Simulation summary

Formula & Symmetry & System & Functional & Remark & Result \\
\hline
Fe2GaO4 (iron gallium oxide) & P4122 & - & hybrid DFT (HSE06) & - & cell volume per atom 11 A^3/atom \\
Ti6CuGa intermetallic & Pm-3 & - & DFT (r2SCAN) & the magnetic order is undecided & maximum local magnetic moment 0.06 μ_B; net magnetization 0.05 T; absolute spin polarisation at the Fermi level 14 %; min(E_non-FM) − E_FM 0.0 meV per magnetic atom \\
Ti2CuBe3 intermetallic & P63/mmc & (10-11) face & DFT (r2SCAN) & - & surface energy σ 2.4 J m-2 \\
Fe3TiO6 (iron titanium oxide) & C2/m & - & r²SCAN+U & - & bulk modulus 121 GPa \\